formula & space group & system & theory & result \\
\hline
CdI2-type FeI2 & - & neutral interstitial Fe, 24 atoms per supercell & rev-vdW-DF2 & maximum host-atom displacement Δr_max 0.814 Å \\
ScPb2NbO6 & Amm2 & - & DFT-PBE & static dielectric constant 43.2 \\